First-principles data

Crystal & Symmetry & System & Method & Remark & Result \\
\hline
TiBr₄ adsorbate on a C54-type TiSi₂(111) slab with Si termination and 8.8 preadsorbed CH₃ per nm² & - & supercell area of 1.36 nm² & r2SCAN+rVV10//rev-vdW-DF2 & the same calculation in rev-vdW-DF2 missed its lab check on clean surfaces; the surface itself rearranges; an adsorbed state may be short-lived; may include a further rebuilding of the surface; it binds differently on the clean surface & change in adsorption energy from the clean surface (positive if weaker) 0.37 eV \\
zinc-blende ZnSe & F-43m & N on Se's site next to a vacancy of Zn, charge -2, C3v symmetry, local vibrational mode: the highest of 2, 2-fold degenerate & RPBE at r2SCAN's lattice & - & harmonic wavenumber (64-site cell, one k-point) 559 cm-1 \\
OH⁻-induced splitting of InCl₂(H₂O)-SbH₂ (InSb model cluster) at its In–Sb bond under aqueous conditions & - & explicit solvation by 3 extra waters, 1 molar etchant, hydrolytic mechanism & ωB97M-V/C-PCM//B3LYP-D4 & this method missed its lab check; includes the metal's uptake of water; the metal may hold too few waters & Gibbs energy of the intermediate relative to the separated reactants (with the bond broken and no new group other than water on the metal, 25 °C) 26.8 kJ/mol \\
H-terminated Ge(001)-(2×1) except at the reaction site & - & reaction F* + H* → HF(g) (recombinative desorption) at neighbouring atoms of two dimers in one row (Ge-F and Ge-H), 2.56 nm² supercell & HSE06-D3(BJ)//r2SCAN+rVV10 with a ωB97M-V cluster correction & not checked against measurements & reaction energy (to the separated products) 2.09 eV; reaction energy (to the adsorbed products, before desorption) 1.68 eV; desorption energy of the gaseous product 0.41 eV \\
m-HfO₂(-111), bare before treatment, with S on O sites at 5.3 nm⁻² & - & recoil ejection of HfS from the surface, Hf at z_top − 1.44 Å (z_top = highest atom), HfS kicked as one unit along the outward normal with its shared ligands, bonded to the surface via 3 Hf-O, 2 Hf-S and 1 S-Hf, A = 1.31 nm², T = 0 K, 19.02 eV recoil, single trajectory, fragment = kicked atoms + ligands that went with them − any that came off & r2SCAN molecular dynamics & may be off, as the trajectory didn't conserve energy well & force pulling the departing fragment back (at 111.06 fs) 3.71 eV/Å; force pulling the departing fragment back (at 135.06 fs) 3.90 eV/Å; force pulling the departing fragment back (at 168.06 fs) 3.39 eV/Å; force pulling the departing fragment back (at 216.06 fs) 0.27 eV/Å; force pulling the departing fragment back (at 274.77 fs) 0.90 eV/Å; force pulling the departing fragment back (at 334.42 fs) 1.34 eV/Å \\
amorphous gallium zinc oxide with an atomic Ga:Zn ratio of 5:1 & - & Ga atom (bonded to 5 O; 3.26 Å from the defect) at an O vacancy with one H 2.4 Å away (charge -1; as H on metal; the missing O was bonded to 2 Ga and 1 Zn; the metals nearest to the vacant site are Ga at 1.5 Å, Zn at 1.7 Å, Ga at 2.1 Å, Ga at 2.6 Å and Ga at 2.9 Å) & LAK on r2SCAN geometries & such values missed their lab check; a learned potential made the glass; metals trap two of the electrons & quadrupole coupling C_Q of ⁷¹Ga 19.4 MHz \\
hexagonal 4H-SiC(0001) with one OH per top-layer Si & - & ordered monolayer of the silanetriol C12H12O3Si (O-H* + R-Si(OH)3 → O-Si(OH)2R* + H2O, R = biphenyl-4-yl), surface density 3.49 molecules per nm², 2 in each cell & r2SCAN+rVV10 on rev-vdW-DF2 geometries & this kind of calculation missed its lab check; on the hexagonally stacked one of this polytype's two terraces; such changes were mostly too negative; the silanes aren't cross-linked; the uncoated slab has two close forms, which differ in work function & change in work function on coating (the step in the vacuum level, with no band bending) -0.67 eV \\
CuAl₂ & I4/mcm & Ca substitutional on Cu (CaCu) & RPBE on r2SCAN geometries & not checked against measurements & solution energy (against bulk Ca and bulk Cu) 2.76 eV \\
clean p(2×2)-reconstructed Si₀.₅Ge₀.₅(100) surface with asymmetric dimers & - & Pt atom (in C8H13Pt; bonded to 3 C, and to Ge of the surface) of reacted Pt(MeCp)Me3 (split into C8H13Pt (on Ge and Si) and CH3 (on Si)), 0.82 nm⁻² coverage & r2SCAN ΔSCF on r2SCAN+rVV10 geometries & its lab check passed, but had no case like this; one random arrangement of the alloy; its calibration, in a metal, may not carry over; other products may be lower; less sure, as electrons probably drifted into a level that the hole pulls down; less sure for a transition metal in a compound & core-level Pt 4f7/2 binding energy (from the vacuum level of the adsorbate-free surface, calibrated to one measured line) 77.89 eV \\
α-Al₂O₃ & R-3c & C substitutional on O (CO), total spin moment of 1 μB in the +5 charge state and 0 μB in the +4 charge state, with a metastable structure in the +4 charge state & DD-r2SCAN & it has rearranged away from the named sites; one charge is never the lowest (negative U); the same atoms are lower as another defect; an unsure charge correction; such barriers missed their lab check, and real ones can be far lower & classical capture barrier from the configuration-coordinate curves (hole capture at charge +4) 0.04 eV; Marcus capture barrier (hole capture at charge +4) 0.04 eV \\
single Ag adatom at a type-A step edge (square microfacet) of Ti(0001) & - & - & r2SCAN+rVV10 & this method missed its lab check on barriers & hopping barrier on the upper terrace 0.030 eV; hopping barrier along the step's foot 0.208 eV; barrier for descending the step by a hop, from its upper edge 0.610 eV; Ehrlich-Schwoebel barrier by a hop (descent saddle less terrace saddle) 0.613 eV; barrier for descending the step by exchange, from its upper edge 0.389 eV; Ehrlich-Schwoebel barrier by exchange (descent saddle less terrace saddle) 0.392 eV \\
Co(N,N,N',N'-tetramethylethylenediamine)(C₂H₅)Cl* + H* → Co(N,N,N',N'-tetramethylethylenediamine)Cl* + C₂H₆* on Co(0001) & - & tmeda: tetramethylethylenediamine & rev-vdW-DF2 & the barrier may be far too high, as the path may not begin at the reactant's lowest pose; further bonds break past the saddle & Co-C distance in the transition state (breaking bond) 2.04 Å; C-H distance in the transition state (forming bond) 1.46 Å; magnitude of the transition state's imaginary frequency (rigid slab) 678 cm-1; net Bader charge on the adsorbate in the transition state 0.10 e; zero-point correction to the forward barrier 0.07 eV \\
3C-SiC (F-43m) with Se on 1.56% of the C sites (7.6×10²⁰ cm⁻³) & - & periodic array of neutral dopants, at the undoped r2SCAN lattice, no spin-orbit coupling & DFT (r2SCAN) & the same calculation in HSE06 missed its lab check & calculated change in the band gap on doping (between the host-like band edges) -0.080 eV \\
inward migration of atomic chlorine at the (0001) surface of ruthenium & - & θ = 1.7 Cl atoms nm⁻², penetration from the preferred surface site to the preferred site 2.15–4.3 Å deep & rev-vdW-DF2 + harmonic transition-state theory & not checked against measurements; rough, as the saddle is mainly a motion of other atoms; the saddle leads to a state with a displaced host atom & log10 of the rate constant in s⁻¹ (200 °C) -85.2; log10 of the rate constant in s⁻¹ (300 °C) -68.2; log10 of the rate constant in s⁻¹ (400 °C) -56.3 \\
amorphous gallium zinc oxide with an atomic Ga:Zn ratio of 2:1 & - & Zn atom (bonded to 4 O; 3.29 Å from the defect) at interstitial H (charge -1; as H on metal; nearest metals Ga at 1.5 Å, Ga at 2.6 Å, Ga at 2.8 Å, Ga at 3.1 Å and Zn at 3.1 Å) & LAK on r2SCAN geometries & such values missed their lab check; a learned potential made the glass; usually not the lowest form at this charge; includes a lasting rearrangement of the glass; the sign means little, as η is near 1 & quadrupole coupling C_Q of ⁶⁷Zn 21.9 MHz \\
amorphous In-Ga-Zn-O (In:Ga:Zn = 2:3:1) & - & O atom (bonded to 1 In and 2 Ga; 2.98 Å from the defect) at interstitial H (charge +1; as a hydroxyl; nearest metals Ga at 2.6 Å, Zn at 2.6 Å, In at 2.7 Å, In at 2.7 Å and In at 2.7 Å) & DFT (r2SCAN) & not checked against measurements; a learned potential made the glass; the structure isn't a minimum in HSE06; includes a lasting rearrangement of the glass; without the cell's charged background, about 0.2 eV higher per unit of positive charge; with the core hole its sign may differ & initial-state O 1s binding-energy shift (relative to its element's mean in the defect-free film) 0.50 eV; initial-state O 1s binding-energy shift (relative to the same atom without the defect) -0.07 eV \\
otherwise adsorbate-free AlN(10-10) & - & reaction Al(CH3)2* + H* → AlCH3* + CH4(g) (elimination from an adsorbed fragment; the group's CH3 leaves with the other site's H) at two bonded surface atoms (Al-H and N-Al(CH3)2), cell area 1.23 nm² & HSE06-D3(BJ)//r2SCAN+rVV10 & its k-points omit Γ, so the gap may be too wide; the surface rearranged as it relaxed & calculated gap of the thin slab with its surface states (before the step) 4.21 eV; highest occupied level of the slab (before the step, relative to vacuum) -6.65 eV; lowest unoccupied level of the slab (before the step, relative to vacuum) -2.44 eV; calculated gap of the thin slab with its surface states (after the step, with any gaseous product gone) 2.44 eV; highest occupied level of the slab (after the step, with any gaseous product gone, relative to vacuum) -4.79 eV; lowest unoccupied level of the slab (after the step, with any gaseous product gone, relative to vacuum) -2.35 eV \\
amorphous indium gallium oxide with an atomic In:Ga ratio of 1:2 & - & In atom (bonded to 5 O at 2.06 to 2.29 Å), melt-quench model no. 5, without defects & DFT (r2SCAN) & such values missed their lab check, which had only other elements; a learned potential made the glass & quadrupole coupling C_Q of ¹¹⁵In -255 MHz; field-gradient asymmetry η 0.37 \\
P at the Σ9 (114)[1-10] symmetric tilt grain boundary in fcc Ir & - & substitutional solute on the Ir site, 0.8 atoms nm⁻² & PBEsol + Landauer transport & the same calculation in r2SCAN missed its lab check on pure metals' clean boundaries; a lower structure may exist; may not be converged & specific resistance added to the clean boundary's 0.018 fΩ m²; specific resistance 0.561 fΩ m²; mean electron reflection probability 53.6 %; Landauer conductance per area 0.9562 ×10¹⁵ S/m² \\
hexagonal GaN & - & vacancy–Mn defect pair (VN–MnGa), charge 0, spin 5/2, about Cs symmetry, nucleus: Ga with 4 N at 1.92 to 1.97 Å, 3.25 Å from the atom with the most spin, mean of 2 alike & hybrid DFT (HSE06) & - & quadrupole coupling eQVzz/h of ⁶⁹Ga -8.70 MHz; field-gradient asymmetry η 0.45; net spin on the atom (in its Voronoi cell) 0.007 electrons; net s spin on the atom (in its PAW sphere) 0.002 electrons; net p spin on the atom (in its PAW sphere) 0.003 electrons; net d spin on the atom (in its PAW sphere) 0.001 electrons \\
amorphous In-Zn oxide (In:Zn = 2:1) & - & Zn atom (bonded to 4 O at 1.97 to 2.12 Å), defect-free, quenched sample 8 & HSE06 on r2SCAN geometries & such values missed their lab check; a learned potential made the glass & quadrupole coupling C_Q of ⁶⁷Zn 10.6 MHz \\
an O vacancy near the interface of amorphous Al2O3 on β-Ga2O3(-201) & - & 1.4 Å into the amorphous Al2O3 from interface 1 & HISS & one site in one model; a metastable level in HSE06; a lower structure may be missing; the same calculation in HSE06 missed its lab check & transition level above valence band of β-Ga2O3 (+2/+1) 4.93 eV \\
Si2N2O & Cmc21 & B on Si's site next to N on O's site, charge 0, spin 1, about C1 symmetry, nucleus: N with 1 B at 1.59 Å and 1 Si at 1.80 Å, part of the defect and with the most spin & hybrid DFT (HSE06) & - & net p spin on the atom (in its PAW sphere) 1.063 electrons \\
reaction Si2Cl6* → 2 SiCl3* on Si-terminated IrSi(011) (axes b < a < c) precovered with 2.5 CH2CHCH2 per nm² & - & supercell area of 1.57 nm² & RPBE//rev-vdW-DF2 & the barrier may be too high, as the path starts above the reactants' lowest state; the barrier may be too low, as DFT didn't follow the whole path & energy of the transition state relative to the gas-phase reactant 3.64 eV \\
SiO₂ (amorphous, densified) & - & reaction Si-O + H2 → Si-H + H-O of one molecule with one Si-O bond, for one representative 1.62 Å Si–O bond, attacked Si coordinated by 4 O, leaving O by 2 Si, Si–O–Si angle 137° & PBE0-D3(BJ) on r2SCAN+rVV10 geometries & not checked against measurements; the glass is a bond-switching model & energy of the molecule beside the bond before it reacts (relative to the free gas and the empty glass) 0.41 eV \\
elementary step Al(N(CH₃)₂)3* + NiCl₂* → Al(N(CH₃)₂)3Cl* + NiCl* over NiAl(100) with Al termination & - & - & rev-vdW-DF2 & this method missed its lab check; close to its periodic image, so may depend on the cell's size & activation barrier from the separately adsorbed reactants 0.92 eV \\
Mg3CdTe4 & P-43m & Mo on Mg's site, an ordered alloy & DD-RSH-CAM & - & emission width at 300 K (electron capture at charge +1) 0.34 eV \\
GaAlSb2 & P-4m2 & W on Al's site, an ordered alloy & r2SCAN+rVV10 with HSE06 band edges & such peaks were too low in GaN & emission peak if radiative (hole capture at charge 0) 0.60 eV \\
α-quartz GeO₂ & - & vacancy–F defect pair (VO–FO), charge 0, spin 1/2, about C1 symmetry, nucleus: O with 2 Ge at 1.74 to 1.78 Å, 4.13 Å from the atom with the most spin & hybrid DFT (HSE06) & this charge is never the stable one & net p spin on the atom (in its PAW sphere) 0.055 electrons \\
Ni(acac)2 adsorbed on Ni/Si-terminated NiSi(010) (axes b < a < c) & - & acac: acetylacetonate & rev-vdW-DF2 & - & longest C-C bond length within the adsorbate 1.53 Å; longest C-O bond length within the adsorbate 1.43 Å; longest Ni-O bond length within the adsorbate 2.19 Å \\
zircon (ZrSiO₄) & - & Ba substitutional on Zr (BaZr) & hybrid DFT (HSE06) & the host's gap may be too narrow & transition level above valence band (0/-1) 0.85 eV; transition level below conduction band (0/-1) 5.61 eV; transition level above valence band (-1/-2) 1.18 eV; transition level below conduction band (-1/-2) 5.27 eV \\
Pt₂Al₃ & P-3m1 & free-standing [0001] nanowire (d = 0.97 nm), longitudinal transport at 300 K, one 24-atom Al₁₄Pt₁₀ unit per period & DFT (r2SCAN) & not checked against measurements & ballistic conductance (Fermi level shifted by -0.2 eV) 5.98 G₀; ballistic conductance (Fermi level shifted by -0.1 eV) 6.11 G₀; ballistic conductance (Fermi level shifted by +0.1 eV) 4.23 G₀; ballistic conductance (Fermi level shifted by +0.2 eV) 4.40 G₀ \\